We ran r2SCAN+rVV10 on Mo(C6H6)2 on Si(100)-(2×1) with each dimer atom capped by a single Cl (coverage 0.85 per nm², intact) (remark: the gap nearly closes, so it's sensitive to the cell and method) and found that its net Bader charge on the adsorbate is 0.43 e, its vacuum level shift on adsorption is -1.81 eV and its magnitude of the adsorbate's Hirshfeld spin moment is 0.41 μB.